Calculated properties

With DFT-r2SCAN, we obtain for an O atom (bonded to 4 In; 3.53 Å from the defect) at interstitial H (charge -1; as a hydroxyl; nearest metals Zn at 2.3 Å, Ga at 2.6 Å, In at 2.7 Å, In at 2.7 Å and In at 2.8 Å) in non-crystalline In–Ga–Zn oxide with [In]:[Ga]:[Zn] = 1:2:1 (remark: such values missed their lab check; a learned potential made the glass; metals trap two of the electrons, and in HSE06 such forms are almost never as stable as charge +1; includes a lasting rearrangement of the glass) a ¹⁷O NMR quadrupolar coupling parameter C_Q of -1.78 MHz and a ηQ of 0.72. Calculations on an O atom (bonded to 2 Ga and 1 Zn; 3.46 Å from the defect) at interstitial H (charge -1; as a hydroxyl; nearest metals Zn at 2.5 Å, Ga at 2.5 Å, Zn at 2.6 Å, Ga at 2.7 Å and Zn at 2.8 Å) in amorphous gallium zinc oxide with an atomic Ga:Zn ratio of 1:2 with HSE06 on r²SCAN geometries (remark: such values missed their lab check; a learned potential made the glass; it may ionize in a larger cell; metals trap two of the electrons, and in HSE06 such forms are almost never as stable as charge +1) yield a ¹⁷O NMR quadrupolar coupling parameter C_Q of 5.86 MHz.